Simulation summary

| compound | space group | case | experiment | method | remark | result |
|---|---|---|---|---|---|---|
| monoclinic FePS | No. 14 | - | band gap 0.25 eV (arsenopyrite type, ceramic, thermal gap, from data above 500 K, resistivity versus temperature) | LDA | - | calculated band gap 0.51 eV |
| orthorhombic VCa₃N₃ | No. 63 | - | - | PBEsol | - | mean electron mass 0.94 electron masses |
| tetragonal Ti₄N₂O₅ | No. 108 | same cell size and shape as Zr₄N₂O₅ | - | MACE-MPA-0 (machine-learned potential) | without LO-TO splitting | top optical phonon 679 cm⁻¹ |
| orthorhombic RhRu | No. 51 | - | - | r²SCAN | - | energy of formation 0.03 eV per atom |
| trigonal ordered Hg₀.₂₅Zn₀.₇₅S | No. 156 | (0001) plane strained biaxially by +1% | - | PBEsol | - | hole mass (harmonic mean over directions) 0.383 m_e; energy relative to the unstrained cell 1.606 meV/atom; mean in-plane stress, positive in tension 1.238 GPa |
| trigonal Al₂NbW₃N₂ | No. 156 | - | - | AM05 | - | density of states within about 0.2 eV of the Fermi level 0.677 states/eV per atom |
| monoclinic V₂Ti₄W₂Ta | No. 12 | - | - | HSE06 | - | density of states within about 0.2 eV of the Fermi level 0.867 states/eV per atom |
| BaSc2SnO6 | P4/mmm | - | - | MS-PBEl | - | volume 14.1 Å³ per atom |